Relaxed structures from a DFT study of the aqueous cleavage of the Si-O bond of Si(OH)2F-OSi(OH)3 (a cluster model of SiO2) by HF; 2 further explicit waters

They can include metastable forms and fragments. Learned potentials proposed many of the starting structures.

The reactants' complex (2 F, 10 H, 8 O and 2 Si atoms, singlet), relaxed in B3LYP-D4 in a continuum of water:
22
pbc="F F F"
O 1.515 -1.132 1.124
Si 1.951 0.229 0.31
O 2.034 0.025 -1.299
O 3.416 0.67 0.868
O 0.801 1.308 0.703
Si -0.666 1.972 0.53
O -1.039 2.202 -1.029
O -1.773 1.157 1.388
F -0.628 3.441 1.171
F -0.384 0.028 -2.357
O -1.666 -1.684 -1.361
O -1.204 -1.502 1.195
H 2.056 -1.931 1.031
H 1.177 -0.014 -1.794
H 3.918 1.355 0.401
H -0.853 1.445 -1.641
H -1.681 0.172 1.417
H -1.524 -1.652 -0.356
H -1.059 -0.859 -1.851
H -2.611 -1.519 -1.523
H -1.559 -2.19 1.78
H -0.221 -1.521 1.292

The products' complex (2 F, 10 H, 8 O and 2 Si atoms, singlet), relaxed in B3LYP-D4 in a continuum of water:
22
pbc="F F F"
O -1.727 0.244 1.073
Si -1.193 1.714 0.517
O -2.134 2.933 1.065
O 0.304 1.889 1.122
O -1.311 1.805 -1.096
Si 0.459 -2.548 0.478
O -0.203 -1.813 1.741
O 1.071 -1.596 -0.668
F -0.58 -3.505 -0.273
F 1.564 -3.542 1.068
O 2.416 0.576 -0.013
O -0.611 -0.332 -2.537
H -2.601 -0.07 0.792
H -2.176 3.099 2.019
H 1.072 1.417 0.72
H -0.791 -1.027 1.565
H -1.042 1.023 -1.654
H 1.629 -0.801 -0.422
H 3.165 0.439 0.591
H 2.785 1.046 -0.779
H -0.111 -0.113 -3.338
H 0.015 -0.836 -1.973

An intermediate (2 F, 10 H, 8 O and 2 Si atoms, singlet), relaxed in B3LYP-D4 in a continuum of water:
22
pbc="F F F"
O -1.544 -0.359 1.999
Si -0.248 -1.219 1.498
O -0.032 -2.29 2.707
O -0.542 -2.006 0.065
O 1.059 -0.317 1.219
Si 1.499 1.056 0.378
O 1.581 0.863 -1.307
O 1.74 2.502 1.162
F 3.145 0.7 0.535
F -0.199 1.472 0.149
O -0.246 -0.703 -2.213
O -2.017 1.087 -1.853
H -1.688 0.481 1.532
H 0.627 -2.993 2.607
H -1.262 -2.656 0.036
H 2.469 0.641 -1.626
H 0.941 3.042 1.245
H -1.527 1.394 -1.06
H 0.543 -0.099 -1.952
H -0.372 -1.307 -1.415
H -2.874 0.771 -1.524
H -1.054 -0.059 -2.183

An intermediate (2 F, 10 H, 8 O and 2 Si atoms, singlet), relaxed in B3LYP-D4 in a continuum of water:
22
pbc="F F F"
O -1.775 -1.487 -0.727
Si -1.53 -0.172 0.212
O -2.348 -0.194 1.622
O -2.062 1.142 -0.559
O 0.118 0.001 0.494
Si 1.259 -1.193 1.424
O 2.195 -1.205 0.064
O -0.121 -2.091 1.613
F 1.54 0.022 2.472
F 2.227 -2.259 2.29
O 1.248 1.985 -0.583
O -0.622 2.245 -2.578
H -1.415 -2.323 -0.391
H -2.119 -0.911 2.234
H -1.588 1.509 -1.346
H 3.006 -1.73 0.142
H -0.035 -2.914 2.116
H -0.915 3.121 -2.876
H 2.13 1.742 -0.908
H 0.707 2.169 -1.388
H 0.601 0.821 0.061
H -0.501 1.724 -3.388
